At the HSE06 hybrid DFT level, tetragonal ordered BaS₀.₅Te₀.₅ (P4/mmm) shows a calculated direct band gap of 2.531 eV.